Simulation summary

formula, space group, system, functional, result
trigonal PtNiSi, "P3m1, trigonal", -, AM05, DOS near E_F (about ±0.2 eV) 0.410 states/eV per atom
monoclinic TeCl3, "Cm, monoclinic", under 2 GPa pressure, HSE06+D3, longest Cl–X distance (X = first-shell neighbor) 2.673 Å; volume strain ε_V -16.25 %